First-principles data

* Nb2PtAl3 intermetallic (space group P63/mmc): PBEsol density of states within about 0.4 eV of the Fermi energy 0.422 states/eV per atom, isotropic shear modulus μ (Hill approximation) 108.5 GPa, Hill-averaged Young's modulus 270.8 GPa, second-order elastic constant C11 315.2 GPa, second-order elastic constant C12 85.12 GPa, second-order elastic constant C13 118.3 GPa
* Nb2MoNi (space group P4/mmm): MACE-MPA-0 (machine-learned potential) minimum optical phonon frequency ω_min at the Γ point (imaginary modes negative) 97.36 cm^-1
* nickel antimonide (Ni5Sb) (space group Cmmm): optB88-vdW ΔHf 0.02 eV per atom
* GaAlTeS (space group P3m1): LDA theoretical band-gap energy 0.81 eV